formula & symmetry & case & method & result \\
\hline
Al2TaNbO8 & Pnc2 & +1.5% (100) biaxial strain & DFT (r2SCAN) & hole effective mass m_h* harmonically averaged over directions 1.485 m₀; energy relative to the unstrained structure 5.826 meV atom⁻¹; average in-plane stress (tensile positive) 6.386 GPa \\
Bi2OSI2 & P-4m2 & - & DFT-LDA & calculated smallest valence-to-conduction band gap at the same k-point 1.473 eV \\